formula	symmetry	system	experiment	functional	remark	result
zinc-blende aluminum antimonide	-	-	electron mobility = 200 cm²/(V s) (ZnS type), hole mobility = 0.042 m²/(V s) (300 K, pure)	PBEsol on HSE06 bands with spin–orbit coupling	-	electron mobility at 300 K (mean over directions) 342.0 cm²/(V s); electron mobility at 300 K (along the stress) 342.0 cm²/(V s); electron mobility at 300 K (across the stress, on average) 342.0 cm²/(V s); hole mobility at 300 K (mean over directions) 463.7 cm²/(V s); hole mobility at 300 K (along the stress) 463.7 cm²/(V s); hole mobility at 300 K (across the stress, on average) 463.7 cm²/(V s)
antiperovskite Sr3NSb	Pm-3m	(111) biaxial strain, ε = +1.6%	-	DFT (PBEsol)	-	bulk modulus 45 GPa
ZnO	F-43m	at 15 GPa	ZnO (wurtzite, P63mc) at ambient pressure: hole mass = 0.59 m_e (single value)	GLLB-SC	-	hole mass (harmonic mean over directions) 0.646 m_e
α-GeTe	R3m	-	-	revPBE	-	calculated smallest direct gap 0.515 eV
hexagonal TiTaN2	P-6m2	-	-	DFT (PBEsol)	-	energy of formation -1.57 eV per atom
rock-salt sodium chloride	-	-	band gap = 8.6 eV (298 K)	HSE06@PBE	-	calculated band gap 6.49 eV
alpha-scandium	-	-	shear modulus = 29.1 GPa (hexagonal), Young's modulus = 75.5 GPa (296 K, low reliability), C11 = 99.3 GPa (α, hcp, 300 K), C12 = 45.7 GPa (α, hexagonal close-packed, single crystal, 293 K, adiabatic)	DFT (PBEsol)	-	density of states within about 0.2 eV of the Fermi level 1.935 states/eV per atom; mean Fermi velocity 2.390 10⁵ m/s; shear modulus (Hill average) 34.23 GPa; Young's modulus (Hill average) 85.73 GPa; elastic constant C11 107.0 GPa; elastic constant C12 39.26 GPa
C15 MgCu2	-	-	formation enthalpy = -35 kJ/mol (C15)	MACE-MPA-0 (machine-learned potential)	-	energy of formation -0.14 eV per atom
cubic ordered Cd0.75Hg0.25Te	P-43m	-	-	DFT (PBEsol)	doubtful: the gap is so narrow that the bands may be inverted	mean electron mass 0.02 electron masses
GaAlSb2	P-4m2	-	-	PBEsol+D3(BJ)	-	calculated band gap 0.47 eV
CdS	Cmc21	-	CdS (P63mc): bulk modulus = 64.3 GPa	DFT (PBEsol)	-	bulk modulus 62 GPa
hexagonal ReAl2	P63/mmc	-	-	r2SCAN meta-GGA	-	density 8.138 g/cm³; mean distance to the nearest neighbour 2.537 Å; lattice constant a 3.531 Å; lattice constant c 9.076 Å; mean distance from the Al site to its 3 nearest neighbours 2.537 Å